- monoclinic Co2Si2TiV in #11: MACE-MPA-0 (machine-learned potential) mean atomic volume 13 Å³/atom
- trigonal ordered Cd0.5Zn0.5Se in #156, at 6 GPa: PBE mean atomic volume 24 Å³/atom
- FeB-type SiTi, at 5 GPa: PBEsol mean atomic volume 14 Å³/atom
- orthorhombic Si4TaTiZr2 in #25, +1.6% uniaxial strain along [010]: PET-OMAD-S (machine-learned potential) mean atomic volume 16 Å³/atom